First-principles data

At the MS1 level, the (11-20) face of Al4AsInSb4 (R3m) (slab thickness = 6.5 Å) shows an ionization energy of 5.13 eV. According to HLE16, the (11-20) face of As2K3Na2Rb (P3m1) (slab thickness = 13.3 Å) has an ionization energy of 2.76 eV. At the r²SCAN+D3(BJ)-ATM level, the (001) face of LuO6ScY2 (P21/c) (slab thickness = 8.6 Å) shows an ionization energy of 5.70 eV. At the r²SCAN+D3(BJ)-ATM level, the (001) face of BiLaO4 (C2/c) (slab thickness = 10.3 Å) shows an ionization energy of 5.93 eV.